compound & method & remark & energy of adsorbed oxygen [eV] \\
\hline
Ir/Re/Ru(0001) (ε = +1.5%, T = 150 °C, p = 100 Pa) & RPBE & counted from water less hydrogen & 1.22 \\